Calculated properties

We ran r²SCAN on the (10-11) Mo6Fe7 surface in R-3m (Mo termination above Fe) and found that its surface energy is 2.79 J/m2. We ran r²SCAN on the (1 0 0) δ′-SrSiO3 surface in P21/c (O termination above O and Si) and found that its theoretical gap at face is 4.55 eV.